At the GGA-PBEsol level, the band of the rock of CH3 bonded to N (the higher in wavenumber of 2 such; 3 modes per cell) at the reacting site before the step O-H* + O-Hf(NEtMe)3* → (O)2Hf(NEtMe)2* + HNEtMe (earlier: Hf(NEtMe)4 binds at O-H and loses NEtMe as HNEtMe) on a-SiO₂ terminated by OH at an areal density of 4.1 nm⁻² (1.5 nm² cell) (remark: such values missed their lab check in r2SCAN+rVV10; one small patch, and a learned potential made the glass) shows a harmonic vibrational frequency (intensity-weighted average) of 1208 cm⁻¹. At the GGA-PBEsol level, the band of the antisymmetric Hf-F stretch of F bonded to three Hf (mixed with the Hf-F stretch of F bonded to two Hf; 3 modes per cell) on fluorinated monoclinic HfO2(-111), with 18.3 F per nm² (1.3 nm² cell) (remark: such values missed their lab check in r2SCAN+rVV10) shows a harmonic vibrational frequency (intensity-weighted average) of 513 cm⁻¹. According to r2SCAN+rVV10, the band of the rock of SiH3 bonded to Si (mixed with the motion of the slab's own bonds; 2 modes per cell) at the reacting site after the step SiH4(g) → SiH3* + H* (at the two atoms of one dimer (bare Si and bare Si)) on clean Si0.75Ge0.25(001)-2×1 (2.4 nm² cell) (remark: the product may have lower forms) has a harmonic vibrational frequency (intensity-weighted average) of 517 cm⁻¹ and a harmonic wavenumber ν̃ of the deuterated analogue (D instead of H) of 411 cm⁻¹. At the GGA-PBEsol level, the band of the antisymmetric C-H stretch of CH2 bonded to C and N (the higher in wavenumber of 2 such; one mode per cell) at the reacting site after the step Hf(NEtMe)4 → Hf(NEtMe)3* + NEtMe* on p(2×2) buckled-dimer reconstruction of clean Si(100) (1.2 nm² cell) (remark: the product may have lower forms) shows a harmonic vibrational frequency of 2914 cm⁻¹.